Calculated properties

When niobium impurity atoms dissolved in rhenium in P63/mmc is calculated with PBEsol on r2SCAN geometries (remark: the same calculation in r2SCAN missed its lab check on differences between solutes), the equilibrium activation enthalpy of vacancy-assisted diffusion, with its most stable site as the zero of energy is 4.91 eV.